Computed values

Compound & Space group & Case & Functional & Remark & Result \\
\hline
NbGaF6 & R-3 & - & GGA-PBEsol & - & volume 22.3 Å³ per atom \\
AlTe & R-3m & -0.75% (0001) biaxial strain & rev-vdW-DF2 & - & volume 31.1 Å³ per atom \\
SnPb$_{5}$Te$_{6}$ & P-31m & - & DFT-LDA & doubtful: it includes the strain energy of another functional's geometry & formation energy -0.27 eV per atom \\
ZrV$_{2}$S$_{2}$Se$_{4}$ & C2/m & - & PBEsol+DMFT & - & largest lasting moment of a d shell in the paramagnet 0.756 μB; largest instantaneous moment of a d shell 1.923 μB; mass enhancement of the quasiparticles 1.649 \\
SrCaMgSe$_{3}$ & C2/c & - & GGA-PBEsol & - & formation energy -1.74 eV per atom \\
ordered Sc$_{0.75}$Al$_{0.25}$N & Pm-3m & +3% (001) biaxial strain & HSE & - & calculated band gap 1.42 eV \\
Cs3KH4 & Cmmm & - & r²SCAN+D3(BJ) & - & formation energy -0.28 eV per atom \\
Ag$_{2}$BiAsO$_{6}$ & C2 & - & SevenNet-0 (machine-learned potential) & - & bulk modulus 76 GPa \\